1. indium aluminum oxide InAlO3 in R32, neutral oxygen vacancy (next to 2 Al and 2 In), 40-atom supercell, referenced to the pure elements: SevenNet-0 (machine-learned potential) formation enthalpy 3.39 eV
2. MnNiP in P-62m, neutral Mn vacancy, 27-atom cell, from the pure elements: PET-OMat-S (machine-learned potential) formation enthalpy 0.77 eV
3. Ga2Al3Sb5 in Imm2, neutral Sb vacancy (next to 1 Al and 3 Ga), 30-atom cell, from the pure elements: DFT-r2SCAN formation enthalpy 3.52 eV
4. CsCl-type TlI in Pm-3m, neutral I vacancy, 32-atom cell, I-rich: PET-OMat-S (machine-learned potential) formation enthalpy 1.44 eV
5. C2HfN3Zr4 in Cm, neutral hydrogen interstitial, 30-atom supercell, referenced to the pure elements: AM05 (remark: doubtful: it includes the strain energy of another functional's geometry) formation enthalpy 1.03 eV
6. hafnium titanium iridium silicide Hf2Ti5IrSi8 in Pm, neutral titanium vacancy (site 3 of 5), 32-atom supercell, referenced to the pure elements: PET-MAD-S 1.6 (machine-learned potential) formation enthalpy 2.98 eV
7. B4NP3 in Pmm2, neutral phosphorus vacancy (site 2 of 2), 32-atom supercell, referenced to the pure elements: SevenNet-0 (machine-learned potential) formation enthalpy 2.93 eV
8. GaAl2N3 in Cmc21, neutral Ga-on-Al antisite (site 2 of 2), 48-atom cell, from the pure elements: DFT-r2SCAN formation enthalpy 1.98 eV
9. vanadium niobium carbide VNbC2 in R-3m, neutral oxygen interstitial, 28-atom supercell, referenced to the pure elements: DFT-PBEsol formation enthalpy 2.11 eV
10. niobium molybdenum aluminum carbide NbMoAlC in P-6m2, neutral niobium vacancy, 32-atom supercell, referenced to the pure elements: LAK (remark: doubtful: it includes the strain energy of another functional's geometry) formation enthalpy 3.12 eV
11. Nb2SSe7W2 in P3m1, neutral niobium vacancy (site 1 of 2), 48-atom supercell, referenced to the pure elements: DFT-r2SCAN (remark: doubtful: it includes the strain energy of another functional's geometry) formation enthalpy 4.18 eV
12. WMo3S4Te4 in Pm, neutral S vacancy (site 1 of 4), 24-atom cell, from the pure elements: DFT (LDA) (remark: doubtful: it includes the strain energy of another functional's geometry) formation enthalpy 4.19 eV
13. copper aluminum gallium oxide Cu2AlGaO4 in P-3m1, neutral gallium antisite on the aluminum site, 32-atom supercell, referenced to the pure elements: MACE-MPA-0 (machine-learned potential) formation enthalpy 3.02 eV
14. CuAu-ordered CuInSe2, neutral selenium self-interstitial, 32-atom supercell, referenced to the pure elements: DFT-PBEsol formation enthalpy 1.50 eV
15. As2GaIn4Sb3 in Cm, neutral indium antisite on the arsenic site (site 2 of 2), 30-atom supercell, referenced to the pure elements: DFT-PBEsol formation enthalpy 1.58 eV
16. anatase HfO2 in I41/amd, neutral hafnium vacancy, 30-atom simulation cell, O-rich chemical potentials: DFT-PBE (remark: doubtful) formation enthalpy 6.98 eV